Computed values

Calculations on PdNi5Te6Se2 (R3m) (at 1.5 GPa) with DFT (r2SCAN) yield a lattice parameter a of 7.384 Å, a lattice parameter c of 18.52 Å, a density of 7.541 g/cm^3, a mean nearest-neighbour (NN) spacing of 2.451 Å, a minimum first-shell distance around Pd of 2.431 Å and a distance from Pd to its farthest first-shell neighbor of 2.562 Å.

With DFT-PBEsol, we obtain for V6C3N (R3) an average volume per atom of 9.9 A^3/atom.

Calculations on ScGaB2O6 (R-3) with DFT (r2SCAN) yield a density of 4.134 g/cm^3, a mean nearest-neighbour (NN) spacing of 1.516 Å, a lattice parameter a of 4.669 Å, a lattice parameter c of 14.82 Å and an average of the 6 shortest interatomic distances from the Sc site of 2.133 Å.

Calculations on AuBiS (P1) with hybrid DFT (HSE06) yield a conduction-band effective mass of 0.33 mₑ.

With WC, we obtain for Pb3MoO6 (C2/m) a calculated smallest valence-to-conduction band gap at the same k-point of 0.982 eV.

Calculations on C6H12N3OP (R3m) (pressure: 4 GPa) with HSE12s yield a conduction-band effective mass of 0.89 mₑ.

Calculations on TaMnNiRh (I-4m2) (under uniaxial strain of +1.5% in the [001] direction, other dimensions fixed) with DFT (r2SCAN) yield a calculated energy band gap of 0.00 eV.

Calculations on Ti2TaC (P63/mmc) with DFT (r2SCAN) yield a formation energy of -0.50 eV/atom.

Calculations on ordered Cd0.5Zn0.5Te (P3m1) with hybrid DFT (HSE06) yield a calculated energy band gap of 1.66 eV.

Calculations on CrB-type tantalum monoboride ((001) in-plane biaxial strain of -0.5%) with DFT (r2SCAN) yield a distance from Ta to its farthest first-shell neighbor of 2.545 Å and a strain perpendicular to the (001) plane of 0.286 %.

With MACE-MPA-0 (machine-learned potential), we obtain for Hf2Zr4RuSn2 (Amm2) (remark: doubtful: it relaxed to a cell whose proportions differ from the given one's by over 8%) a polycrystalline shear modulus in the Voigt-Reuss-Hill approximation of 45.90 GPa, a Hill-averaged Young's modulus of 120.9 GPa, a ν_VRH of 0.317, a polycrystalline longitudinal sound velocity of 4.328 km/s, a S-wave velocity of the polycrystalline material of 2.242 km/s and a ΘD (elastic) of 269.0 K.

With rMS-RPBEl, we obtain for V3Cr5 (P4/mmm) (-1% biaxial strain in the (110) plane) a mean density of states in a window of roughly ±0.2 eV centred on EF of 0.618 states/eV per atom.

Calculations on MnN2Se2 (P-3m1) with r²SCAN+rVV10 yield a formation energy of -0.40 eV/atom.

With HISS, we obtain for TiV4Mo (Cmmm) a mean density of states in a window of roughly ±0.2 eV centred on EF of 0.722 states/eV per atom.

With HSE06+D3(BJ), we obtain for C14H14N4S6 (P-1) a calculated smallest valence-to-conduction band gap at the same k-point of 1.198 eV.

With hybrid DFT (HSE06), we obtain for Rb2BaIrO4 (I-4m2) (in the unit cell of K2BaIrO4) a magnetic moment of 0.00 μ_B/atom.

With DFT (r2SCAN), we obtain for ordered Cd0.75Zn0.25S0.75Te0.25 (P3m1) (-2% [11-20] uniaxial strain) a lattice parameter a of 4.187 Å, a lattice parameter c of 13.89 Å, a density of 5.006 g/cm^3, a mean nearest-neighbour (NN) spacing of 2.503 Å, a minimum first-shell distance around Te of 2.746 Å and a distance from Te to its farthest first-shell neighbor of 2.812 Å.

Calculations on SnV2S5Te (P3m1) (in the unit cell of SnMo2S5Te) with MS2 yield a magnetic moment of 0.22 μ_B/atom.

With DFT (r2SCAN), we obtain for Cr3FeCo4 (P2/m) (remark: doubtful: a missing or small moment may come from starting with too little spin, or none) a formation energy of 0.35 eV/atom.

With hybrid DFT (HSE06), we obtain for Cs2ZnSi (Cmcm) (-1% biaxial strain in the (001) plane) a lattice parameter a of 11.54 Å, a unit-cell parameter b of 7.920 Å, a lattice parameter c of 6.730 Å, a density of 3.880 g/cm^3, a mean nearest-neighbour (NN) spacing of 3.071 Å and a minimum first-shell distance around Cs of 3.769 Å.

With hybrid DFT (HSE06), we obtain for Cr2WCo5 (Cmmm) (remark: doubtful: the cell isn't fully relaxed) a lowest Γ-point phonon frequency excluding acoustic modes (imaginary reported as negative) of -310.0 1/cm.

Calculations on Mn3Co (I4/mmm) with DFT (r2SCAN) yield a mean density of states in a window of roughly ±0.2 eV centred on EF of 1.342 states/eV per atom.

Calculations on Pu2Pt2Pb (P4/mbm) with DFT (r2SCAN) yield an average volume per atom of 23.4 A^3/atom.

With PET-OMAD-S (machine-learned potential), we obtain for Nb3TaVN5 (Cm) ((001) in-plane biaxial strain of +1%) an average volume per atom of 10.4 A^3/atom.